monoclinic Cu₂Y₂Zn₂As₃P [Cm, no. 8] / PET-OMAD-S (machine-learned potential) / minimum optical phonon frequency ω_min at the Γ point (imaginary modes negative) 56.49 cm^-1
monoclinic PtLi₂Rb₂O₄ [C2/m, no. 12] / PBEsol (remark: doubtful) / hole effective mass (harmonic mean over directions) 2.592 m_e
monoclinic ordered CaS₀.₈Se₀.₂ [C2/m, no. 12] / PET-OMat-S (machine-learned potential) / K0 52 GPa
tetragonal NiFe₂W [P4/mmm, no. 123], under 7.5 GPa pressure / PBEsol / minimum optical phonon frequency ω_min at the Γ point (imaginary modes negative) 158.7 cm^-1
Ti4C [Pm-3m] / SCAN / calculated band-gap energy 0.00 eV
trigonal AlCaGeH [P3m1, no. 156] / PBEsol / elastic stiffness coefficient c33 59.19 GPa / elastic stiffness coefficient c44 40.05 GPa / Poisson's ratio (Voigt–Reuss–Hill average) 0.202 / longitudinal wave velocity of the polycrystalline aggregate 5.650 km s⁻¹ / shear sound speed (polycrystalline) 3.452 km s⁻¹ / θD from elastic constants 440.5 K
monoclinic NiC₂N₂SeS [Cm, no. 8], +3% [010] uniaxial strain, lateral dimensions fixed / HSE06 / net spin moment 0.29 μB per atom
trigonal Sn₂SiGe₃ [P3m1, no. 156] / HSE06 / E_f 0.09 eV/atom